Crystal & Symmetry & Case & Functional & Remark & Result \\
\hline
ordered Mg$_{0.6}$Zn$_{0.4}$O & I4/mmm & neutral Zn on the Mg site (site 2 of 2), simulation box of 50 atoms & r2SCAN0+D4 & - & calculated largest energy gap near the Fermi level 5.214 eV; calculated gap between the highest occupied and lowest unoccupied levels 5.214 eV \\
CuInAl & - & slab model of the (110) surface, with a thickness of about 9 Å & r2SCAN+D3(BJ) & doubtful & average DOS within approximately ±0.2 eV of the Fermi level 0.481 states/eV per atom \\